According to PBEsol, tetragonal GeScBiTe4 (I-4m2, tetragonal) (remark: doubtful: the cell and its end members may not have kept one structure) has a ΔE_mix vs. I-4m2 GeSc2Te4 and I-4m2 GeBi2Te4 of 24.46 meV atom⁻¹.